Calculated properties

formula, symmetry, case, theory, ¹¹⁵In nuclear quadrupole coupling constant [MHz], Voronoi spin population of the atom [electrons]
bixbyite In2O3, Ia-3, "N on O's site next to N on O's site, charge +3, spin 1/2, about C1 symmetry, nucleus: In with 4 O at 2.06 to 2.12 Å and 2 N at 2.34 to 2.40 Å, 2.4 Å from the atom with the most spin", r2SCAN on HSE06 geometries, 473, 0.009